Calculated properties

* bare NiAl(110), surface Al atom (bonded to 6 Ni and 2 Al, and to N of the adsorbate; 0.4 Å above the adsorbate-free surface's top heavy atom; one of 2 alike) beside intact adsorbed Ti(NMe2)4, coverage 1.08 per nm²: r²SCAN+rVV10 shortest bond length Al-Ni 2.51 Å, longest bond length Al-Ni 2.81 Å, shortest bond length Al-Al 2.88 Å, longest bond length Al-Al 2.90 Å, bond length Al-N (to the adsorbate) 1.99 Å